DFT results

| Compound | Space group | Theory | Remark | Energy of mixing from YCuSe2 and YAgSe2 in the P2/m structure [meV/atom] |
|---|---|---|---|---|
| Y$_{2}$CuAgSe$_{4}$ | Pm, #6 | WC | doubtful: it includes the strain energy of another functional's geometry | 7.980 |